With transition-state theory with Eckart tunneling on r2SCAN-D4//ωB97X-D3(BJ), we obtain for the gas-phase ligand-exchange reaction NbCl5 + SiH2I2 → NbCl4I + SiH2ClI (remark: not checked against measurements) a log10 of the rate constant in cm³ molecule⁻¹ s⁻¹ (100 °C, high-pressure limit) of -25.7, a log10 of the rate constant in cm³ molecule⁻¹ s⁻¹ (200 °C, high-pressure limit) of -23.5, a log10 of the rate constant in cm³ molecule⁻¹ s⁻¹ (300 °C, high-pressure limit) of -22.0 and a log10 of the rate constant in cm³ molecule⁻¹ s⁻¹ (400 °C, high-pressure limit) of -21.0. With transition-state theory with Eckart tunneling on PW6B95-D3(BJ)//ωB97X-D3(BJ), we obtain for the gas-phase addition MoO2Br2 + CH3OH → MoO(CH3O)(OH)Br2 (remark: not checked against measurements; may be far slower at low pressure) a log10 of the rate constant in cm³ molecule⁻¹ s⁻¹ (100 °C, high-pressure limit) of -23.5, a log10 of the rate constant in cm³ molecule⁻¹ s⁻¹ (200 °C, high-pressure limit) of -21.8, a log10 of the rate constant in cm³ molecule⁻¹ s⁻¹ (300 °C, high-pressure limit) of -20.5 and a log10 of the rate constant in cm³ molecule⁻¹ s⁻¹ (400 °C, high-pressure limit) of -19.6. Calculations on the gas-phase abstraction Ru(cymene)(chd) + H → Ru(cyclo[C(C(CH3)2)CHCHC(CH3)CHCH])(chd) + H2 (chd: 1,3-cyclohexadiene, cymene: p-cymene) with transition-state theory with Eckart tunneling on ωB97M-V//ωB97X-D3(BJ) (remark: not checked against measurements) yield a log10 of the rate constant in cm³ molecule⁻¹ s⁻¹ (100 °C, high-pressure limit) of -13.4, a log10 of the rate constant in cm³ molecule⁻¹ s⁻¹ (200 °C, high-pressure limit) of -12.8, a log10 of the rate constant in cm³ molecule⁻¹ s⁻¹ (300 °C, high-pressure limit) of -12.4 and a log10 of the rate constant in cm³ molecule⁻¹ s⁻¹ (400 °C, high-pressure limit) of -12.1. Calculations on the homogeneous gas reaction MoO2F2 + CH3 → MoO2F + CH3F (abstraction route) with transition-state theory with Eckart tunneling on CCSD(T)//ωB97X-D3(BJ) (remark: not checked against measurements; a large T1 diagnostic; its basis overbinds saddles with such heavy atoms, so the barrier is probably too low) yield a log10 of the rate constant in cm³ molecule⁻¹ s⁻¹ (100 °C, high-pressure limit) of -29.7, a log10 of the rate constant in cm³ molecule⁻¹ s⁻¹ (200 °C, high-pressure limit) of -26.2, a log10 of the rate constant in cm³ molecule⁻¹ s⁻¹ (300 °C, high-pressure limit) of -23.8 and a log10 of the rate constant in cm³ molecule⁻¹ s⁻¹ (400 °C, high-pressure limit) of -22.2. With transition-state theory with Eckart tunneling on CCSD(T)//ωB97X-D3(BJ), we obtain for the homogeneous gas reaction SiCl4 + SiH3 → SiCl3 + SiH3Cl (abstraction route) (remark: this method's rates of abstraction were about tenfold off measurements) a log10 of the rate constant in cm³ molecule⁻¹ s⁻¹ (100 °C, high-pressure limit) of -23.2, a log10 of the rate constant in cm³ molecule⁻¹ s⁻¹ (200 °C, high-pressure limit) of -20.9, a log10 of the rate constant in cm³ molecule⁻¹ s⁻¹ (300 °C, high-pressure limit) of -19.3 and a log10 of the rate constant in cm³ molecule⁻¹ s⁻¹ (400 °C, high-pressure limit) of -18.2. Calculations on the gas-phase reaction Zr(N(CH3)2)4 + cyclo[NHSiH2NHSiH2] → Zr(NHSiH2NHSiH2N(CH3)2)(N(CH3)2)3 (second reactant: a molecular model of a silazane ring of two Si; surface modeled: silicon nitride) with transition-state theory with Eckart tunneling on r2SCAN-D4//ωB97X-D3(BJ) (remark: not checked against measurements; a structure keeps a stray imaginary mode; overstated, as the saddle lies below the reactants) yield a log10 of the rate constant in cm³ molecule⁻¹ s⁻¹ (100 °C, high-pressure limit) of -9.6, a log10 of the rate constant in cm³ molecule⁻¹ s⁻¹ (200 °C, high-pressure limit) of -10.4, a log10 of the rate constant in cm³ molecule⁻¹ s⁻¹ (300 °C, high-pressure limit) of -11.4 and a log10 of the rate constant in cm³ molecule⁻¹ s⁻¹ (400 °C, high-pressure limit) of -12.1. Calculations on the gas-phase abstraction WH2Cp2 + H → WHCp2 + H2 with transition-state theory with Eckart tunneling on r2SCAN-D4//ωB97X-D3(BJ) (remark: not checked against measurements; in ωB97M-V at 300 °C it's limited by collisions, so only an upper bound; overstated, as the saddle lies below the reactants; strong spin-orbit coupling is left out) yield a log10 of the rate constant in cm³ molecule⁻¹ s⁻¹ (100 °C, high-pressure limit) of -8.7, a log10 of the rate constant in cm³ molecule⁻¹ s⁻¹ (200 °C, high-pressure limit) of -8.6, a log10 of the rate constant in cm³ molecule⁻¹ s⁻¹ (300 °C, high-pressure limit) of -8.6 and a log10 of the rate constant in cm³ molecule⁻¹ s⁻¹ (400 °C, high-pressure limit) of -8.5. Calculations on the gas-phase ligand-exchange reaction WCl6 + AlI3 → WCl5I + AlClI2 with transition-state theory with Eckart tunneling on PBE0-D3(BJ)//ωB97X-D3(BJ) (remark: not checked against measurements) yield a log10 of the rate constant in cm³ molecule⁻¹ s⁻¹ (100 °C, high-pressure limit) of -16.9, a log10 of the rate constant in cm³ molecule⁻¹ s⁻¹ (200 °C, high-pressure limit) of -16.6, a log10 of the rate constant in cm³ molecule⁻¹ s⁻¹ (300 °C, high-pressure limit) of -16.3 and a log10 of the rate constant in cm³ molecule⁻¹ s⁻¹ (400 °C, high-pressure limit) of -16.2. Calculations on the gas-phase reaction Si(CH3)2(N(CH3)2)2 + SiH(OSiH3)3 → Si(CH3)2(N(CH3)2)(Si(OSiH3)3) + HN(CH3)2 (second reactant: a molecular model of a hydride; surface modeled: silica) with transition-state theory with Eckart tunneling on ωB97M-V//ωB97X-D3(BJ) (remark: not checked against measurements) yield a log10 of the rate constant in cm³ molecule⁻¹ s⁻¹ (100 °C, high-pressure limit) of -42.7, a log10 of the rate constant in cm³ molecule⁻¹ s⁻¹ (200 °C, high-pressure limit) of -37.0, a log10 of the rate constant in cm³ molecule⁻¹ s⁻¹ (300 °C, high-pressure limit) of -33.4 and a log10 of the rate constant in cm³ molecule⁻¹ s⁻¹ (400 °C, high-pressure limit) of -30.7. With transition-state theory with Eckart tunneling on PW6B95-D3(BJ)//ωB97X-D3(BJ), we obtain for the vapor-phase oxidative addition (OA) step Ru(CO)3 + CH3OH → RuH(CH3O)(CO)3 (remark: the same calculation in ωB97M-V missed its lab check on rates; overstated, as the saddle lies below the reactants; may be far slower at low pressure) a log10 of the rate constant in cm³ molecule⁻¹ s⁻¹ (100 °C, high-pressure limit) of -14.1, a log10 of the rate constant in cm³ molecule⁻¹ s⁻¹ (200 °C, high-pressure limit) of -14.2, a log10 of the rate constant in cm³ molecule⁻¹ s⁻¹ (300 °C, high-pressure limit) of -14.2 and a log10 of the rate constant in cm³ molecule⁻¹ s⁻¹ (400 °C, high-pressure limit) of -14.2. Calculations on the gas-phase reaction Mo(N(CH3)2)4 + cyclo[CH2SiH2CH2SiH2] → Mo(CH2SiH2CH2SiH2N(CH3)2)(N(CH3)2)3 (second reactant: a molecular model of a carbosilane ring of two Si; surface modeled: a low-k organosilicate) with transition-state theory with Eckart tunneling on PW6B95-D3(BJ)//ωB97X-D3(BJ) (remark: not checked against measurements; another of the model's groups binds in the highest saddle, which may lie too low) yield a log10 of the rate constant in cm³ molecule⁻¹ s⁻¹ (100 °C, high-pressure limit) of -23.0, a log10 of the rate constant in cm³ molecule⁻¹ s⁻¹ (200 °C, high-pressure limit) of -21.6, a log10 of the rate constant in cm³ molecule⁻¹ s⁻¹ (300 °C, high-pressure limit) of -20.7 and a log10 of the rate constant in cm³ molecule⁻¹ s⁻¹ (400 °C, high-pressure limit) of -19.9. Calculations on the gas-phase addition MoO2F2 + HCHO → Mo(HCOO)(OH)F2 with transition-state theory with Eckart tunneling on PBE0-D3(BJ)//ωB97X-D3(BJ) (remark: not checked against measurements; needs a change of spin, so may be far slower; may be far slower at low pressure) yield a log10 of the rate constant in cm³ molecule⁻¹ s⁻¹ (100 °C, singlet path, high-pressure limit) of -37.5, a log10 of the rate constant in cm³ molecule⁻¹ s⁻¹ (200 °C, singlet path, high-pressure limit) of -33.2, a log10 of the rate constant in cm³ molecule⁻¹ s⁻¹ (300 °C, singlet path, high-pressure limit) of -30.2 and a log10 of the rate constant in cm³ molecule⁻¹ s⁻¹ (400 °C, singlet path, high-pressure limit) of -28.0. Calculations on the gas-phase ligand-exchange reaction IrH(CO)4 + SiH2Cl2 → IrCl(CO)4 + SiH3Cl with transition-state theory with Eckart tunneling on ωB97M-V//ωB97X-D3(BJ) (remark: not checked against measurements; part of the path wasn't followed, so the barrier may be higher) yield a log10 of the rate constant in cm³ molecule⁻¹ s⁻¹ (100 °C, high-pressure limit) of -38.5, a log10 of the rate constant in cm³ molecule⁻¹ s⁻¹ (200 °C, high-pressure limit) of -33.4, a log10 of the rate constant in cm³ molecule⁻¹ s⁻¹ (300 °C, high-pressure limit) of -30.0 and a log10 of the rate constant in cm³ molecule⁻¹ s⁻¹ (400 °C, high-pressure limit) of -27.6. Calculations on NbCl5 + CH3OH → Nb(CH3O)Cl4 + HCl (gas-phase protonolysis) with transition-state theory with Eckart tunneling on ωB97M-V//ωB97X-D3(BJ) (remark: this method missed its lab check on rates) yield a log10 of the rate constant in cm³ molecule⁻¹ s⁻¹ (100 °C, high-pressure limit) of -13.5, a log10 of the rate constant in cm³ molecule⁻¹ s⁻¹ (200 °C, high-pressure limit) of -13.6, a log10 of the rate constant in cm³ molecule⁻¹ s⁻¹ (300 °C, high-pressure limit) of -13.6 and a log10 of the rate constant in cm³ molecule⁻¹ s⁻¹ (400 °C, high-pressure limit) of -13.5. With transition-state theory with Eckart tunneling on PBE0-D3(BJ)//ωB97X-D3(BJ), we obtain for the gas-phase ligand exchange Cu(acac)2 + AlH(CH3)2 → CuH(acac) + Al(acac)(CH3)2 (acac: acetylacetonate) (remark: not checked against measurements; in ωB97M-V at 300 °C it's limited by collisions, so only an upper bound; overstated, as the saddle lies below the reactants) a log10 of the rate constant in cm³ molecule⁻¹ s⁻¹ (100 °C, high-pressure limit) of -9.5, a log10 of the rate constant in cm³ molecule⁻¹ s⁻¹ (200 °C, high-pressure limit) of -9.4, a log10 of the rate constant in cm³ molecule⁻¹ s⁻¹ (300 °C, high-pressure limit) of -9.4 and a log10 of the rate constant in cm³ molecule⁻¹ s⁻¹ (400 °C, high-pressure limit) of -9.4. With transition-state theory with Eckart tunneling on r2SCAN-D4//ωB97X-D3(BJ), we obtain for the gas-phase reaction HfI4 + cyclo[OSiH2OSiH2OSiH2] → Hf(OSiH2OSiH2OSiH2I)I3 (second reactant: a molecular model of a siloxane ring of three Si; surface modeled: silica) (remark: not checked against measurements) a log10 of the rate constant in cm³ molecule⁻¹ s⁻¹ (100 °C, high-pressure limit) of -24.5, a log10 of the rate constant in cm³ molecule⁻¹ s⁻¹ (200 °C, high-pressure limit) of -22.4, a log10 of the rate constant in cm³ molecule⁻¹ s⁻¹ (300 °C, high-pressure limit) of -21.0 and a log10 of the rate constant in cm³ molecule⁻¹ s⁻¹ (400 °C, high-pressure limit) of -20.0.